Computed values

## rutile-type vanadium(II) fluoride, +1% biaxial strain in the (001) plane
DFT (LDA) results
largest spin moment on one atom: 3.036 μB
energy relative to the unstrained cell: 1.182 meV/atom
mean in-plane stress, positive in tension: 1.609 GPa